Crystal  Space group  Method  Density of states within about 0.4 eV of the Fermi energy [states/eV per atom]
tetragonal Hf2OZr2  No. 123  rev-vdW-DF2  0.798
tetragonal Ag2SbSc  No. 123  r2SCAN+SOC  0.281